A B-on-Si substitution in wurtz-stannite Cu₂FeSiS₄ (1 out of 4) was studied in DFT-PBEsol (remark: doubtful: the moment doesn't fit the electron count, so bands are partly filled on this k-mesh), where its net spin magnetization integrated over the cell equals 16.71 Bohr magnetons and its maximum site-projected spin moment equals 3.086 Bohr magnetons.

A neutral Y-on-Mg antisite in MgY₂Pd₃Al₄ (P4̄m2, tetragonal) (pure-element reservoirs, 40-atom supercell) was studied in PET-OMAD-S (machine-learned potential), where its energy of formation equals 0.25 eV.

Within DFT-r2SCAN, NbV₃N₅ (Cm, monoclinic) is found to have an E_f of -1.17 eV atom⁻¹.

Within DFT-HSE06, AuRhO₂ (P6₃/mmc, hexagonal) is found to have a lattice parameter a of 3.094 angstrom, a cell parameter along the c axis of 12.14 angstrom, a ρ of 10.95 g cm⁻³, an average nearest-neighbor distance ⟨dNN⟩ of 2.042 angstrom and a shortest nearest-neighbor distance of 2.038 angstrom.